Simulation summary

(10-14) NiCl2 with one additional NiCl2 unit, reaction Ni(NMe3)2* + 2 Cl* → NiCl2(NMe3)2(g) at the added Ni atom (originally bonded to 4 Cl), 1.44 nm² surface cell by rev-vdW-DF2//r2SCAN+rVV10 (remark: not checked against measurements) => energy change on desorption of the etch product 1.45 eV
five-coordinate site of α-AlF3(01-12), reaction Al(CF3COO)2* + F* → Al vacancy + AlF(CF3COO)2(g) at a top Al atom (originally bonded to 5 F), 1.92 nm² surface cell by rev-vdW-DF2//r2SCAN+rVV10 (remark: not checked against measurements; a state may be metastable) => energy change on desorption of the etch product 5.33 eV
fluorine-terminated m-HfO2(-111) with a F surface density of 18.3 nm⁻², reaction Hf(Me2amd)* + 3 F* → Hf vacancy + HfF3(Me2amd)(g) (Me2amd = N,N'-dimethylacetamidinate) at a top Hf atom (originally bonded to 6 F; already out on the surface, 6.3 Å from its lattice site), 1.31 nm² supercell with the surface rebuilt by RPBE//r2SCAN+rVV10 (remark: not checked against measurements; the surface has many rebuilt forms, and lower ones may exist; the surface is metastable, as it has a lower form) => energy change on desorption of the etch product -0.06 eV
LaCl3(10-10) facet, reaction La(NH2)* + 2 Cl* → La vacancy + LaCl2(NH2)(g) at a top La atom (originally bonded to 8 Cl), 1.96 nm² surface cell by r2SCAN+rVV10 (remark: not checked against measurements) => energy change on desorption of the etch product 5.07 eV